Calculated properties

crystal; symmetry; case; method; remark; result
2H-AlN; -; Mg_Al–Zn_Al, charge -1, spin 1/2, about Cs symmetry, nucleus: N with 2 Al at 1.86 Å, 1 Mg at 2.05 Å and 1 Zn at 2.11 Å, with the most spin; HSE06; -; "isotropic part of the nitrogen-14 hyperfine tensor 15.8 MHz; ¹⁴N anisotropic hyperfine constant b (A∥ = a + 2b) 30.5 MHz; ¹⁴N quadrupole coupling constant e²qQ/h 5.79 MHz; asymmetry of the EFG tensor 0.13; spin-up minus spin-down electron count in the atom's Voronoi cell 0.645 electrons; integrated s spin density inside the atomic PAW sphere 0.014 electrons"
β-Si3N4; -; C_Si–Mg_Si, charge -1, spin 1/2, about C1 symmetry, nucleus: N with 2 Si at 1.68 Å and 1 Mg at 1.97 Å, 2.59 Å from the atom with the most spin; r2SCAN on HSE06 geometries; in a test radical the isotropic part was over 25% off the all-electron value; "isotropic part of the nitrogen-14 hyperfine tensor 28.7 MHz; ¹⁴N anisotropic hyperfine constant b (A∥ = a + 2b) 13.5 MHz"
h-BN; P6_3/mmc; O_N–Si_B, at the measured lattice, charge +1, spin 1/2, about Cs symmetry, nucleus: N with 3 B at 1.45 to 1.46 Å, 2.91 Å from the atom with the most spin; PBEsol on HSE06 geometries; -; "isotropic part of the nitrogen-14 hyperfine tensor 15.3 MHz; ¹⁴N anisotropic hyperfine constant b (A∥ = a + 2b) 4.91 MHz; ¹⁴N quadrupole coupling constant e²qQ/h 0.37 MHz; spin-up minus spin-down electron count in the atom's Voronoi cell 0.102 electrons"
wurtzite GaN; -; Sc_Ga–N_i, charge +1, spin 1, about Cs symmetry, nucleus: N with 1 N at 1.26 Å, 2 Ga at 1.98 Å and 1 Sc at 2.59 Å, part of the defect, 1.26 Å from the atom with the most spin; DD-PBE0 on HSE06 geometries; -; "isotropic part of the nitrogen-14 hyperfine tensor 9.68 MHz; ¹⁴N anisotropic hyperfine constant b (A∥ = a + 2b) 9.91 MHz; ¹⁴N quadrupole coupling constant e²qQ/h 0.61 MHz; spin-up minus spin-down electron count in the atom's Voronoi cell 0.720 electrons"